Simulation summary

| Crystal | System | Theory | Remark | As 3d binding energy measured from the amorphous Si3N4 valence-band maximum minus that of gaseous AsH3 measured from the vacuum level [eV] |
|---|---|---|---|---|
| SiO2/Si3N4 | added As atom (bonded to 1 N at 1.81 Å, 1 O at 1.90 Å and 1 Si at 2.51 Å; at the interface) at a Si dangling bond (backed by two N and one O) with As in place of the Si (charge -2; at the interface) in a stack | HSE06 ΔSCF | atoms' shifts narrowly missed their lab check; one small model of the interface | -9.89 |